| Compound | Symmetry | Case | Theory | Remark | Result |
|---|---|---|---|---|---|
| MgAg5Zn2 | I4/mmm | - | DFT (r2SCAN) | - | theoretical band gap 0.00 eV |
| Sc2InGa2N5 | P-1 | - | DFT (r2SCAN) | - | lattice constant a 5.410 Å; lattice constant b 5.471 Å; lattice constant c 8.238 Å; density 6.258 g/cm³; mean distance to the nearest neighbour 2.146 Å |
| Nb3Ru4Sn | R-3m | - | vdW-DF3-opt2 | doubtful: the average over energy may be far from the value at the Fermi level itself, and can even change the other way | density of states within about 0.2 eV of the Fermi level 1.260 states/eV per atom |
| Ta2MoOs | Fm-3m | biaxially strained by +4.5% in the (111) plane | DFT (r2SCAN) | - | density of states within about 0.2 eV of the Fermi level 0.206 states/eV per atom; mean Fermi velocity 4.754 10⁵ m/s; energy relative to the unstrained cell 87.57 meV/atom; mean in-plane stress, positive in tension 18.27 GPa |